First-principles data

Within r2SCAN+rVV10, a polar o-phase (Pca21) HfO₂ (111) film with 5 layers of metal ions and vacuum on both sides (bulk P ∥ c, 1×2 cell, 1 × [OH⁻(ads) on the +P face, H⁺(ads) on the −P face] per 90 Å² cell) (remark: not checked against measurements) is found to have a polymorph energy of the bulk from which the slab was cut, measured from the monoclinic (P21/c) bulk of 44.8 meV per cation. Within one-shot HSE06 on r2SCAN+rVV10 orbitals and geometries, an unsupported 4-cation-layer ZrO₂ (110) slab cleaved from the tetragonal P42/nmc phase (hkl for a 3.6 × 3.6 × 5.2 Å cell, adsorbate-free, in-plane cell optimized, symmetry enforced, areas quoted as cleaved) (remark: not checked against measurements) is found to have a polymorph energy of the bulk from which the slab was cut, measured from the monoclinic (P21/c) bulk of 96.6 meV per cation. Within PBEsol on r2SCAN+rVV10 geometries, a polar o-phase (Pca21) Hf₀.₅Zr₀.₅O₂ (111) film with 5 layers of metal ions and vacuum on both sides (spontaneous polarization along c, Hf/Zr/Hf/Zr plane sequence, top and bottom surfaces each with 4 H₂O added per 45 Å²) (remark: not checked against measurements) is found to have a polymorph energy of the bulk from which the slab was cut, measured from the monoclinic (P21/c) bulk of 55.2 meV per cation.